DFT results

Formula, Symmetry, Case, Theory, Remark, ²⁵Mg isotropic hyperfine coupling constant [MHz], Axial component b of the ²⁵Mg hyperfine tensor (A∥ = A_iso + 2b) [MHz]
MgO, Fm-3m, "Zn on Mg's site, charge +1, spin 1/2, about D2h symmetry, nucleus: Mg with 6 O at 2.07 to 2.13 Å, 2.13 Å from the atom with the most spin, mean of 4 alike", r2SCAN on HSE06 geometries, the isotropic part lacks core polarization, 0.96, 0.05